Computed values

Task: estimate the DFT-r2SCAN result for Se (Pm-3m).
Answer: lattice constant a 2.816 Å, density 5.873 g/cm³, mean distance to the nearest neighbour 2.816 Å and shortest distance between two atoms 2.816 Å
Measurements on it find a = 2.97 Å (α'-Se cubic). Measurements on Se (grey, P3121) find a density of 4810 kg/m³.